{"formula": "Ti2TaNi2Al5", "sg": "P4/mbm", "case": "(100) surface, 8.6 Å film", "xc": "HSE", "remark": "doubtful: it includes the strain energy of another functional's geometry", "surface formation energy [J/m^2]": 1.61}
{"formula": "MgRh2Zn2", "sg": "P4/mbm", "case": "(100) slab, 10.3 Å film", "xc": "HSE", "remark": "doubtful: it includes the strain energy of another functional's geometry", "surface formation energy [J/m^2]": 1.58}
{"formula": "YScIn2N4", "sg": "P21/m", "case": "(010) surface, 6.6 Å film", "xc": "HSE", "surface formation energy [J/m^2]": 2.00}
{"formula": "Ti4CrPd3", "sg": "P4/mmm", "case": "(110) surface, 8.3 Å film", "xc": "r²SCAN", "remark": "doubtful", "surface formation energy [J/m^2]": 1.71}
{"formula": "Sr2SbSnP", "sg": "P21/m", "case": "(010) slab, 4.4 Å film", "xc": "HSE", "surface formation energy [J/m^2]": 0.50}
{"formula": "ZrNbGa", "sg": "I4/mmm", "case": "(100) slab, 9.6 Å film", "xc": "LDA", "remark": "doubtful: it includes the strain energy of another functional's geometry", "surface formation energy [J/m^2]": 2.43}
{"formula": "MgSn5Te6", "sg": "C2/m", "case": "(010) surface, 19.8 Å film", "xc": "GGA-PBEsol", "surface formation energy [J/m^2]": 0.38}
{"formula": "CuSbSe", "sg": "Pnma", "case": "(010) slab, 4.1 Å film", "xc": "GGA-PBEsol", "surface formation energy [J/m^2]": 0.40}